Simulation summary

Crystal	Space group	Method	Remark	Highest zone-center phonon frequency [cm⁻¹]
InGa₂As₂Sb	#44	GGA-PBEsol	without LO-TO splitting	260
MgTaGe	P4/nmm	PET-OMat-S (machine-learned potential)	without LO-TO splitting	265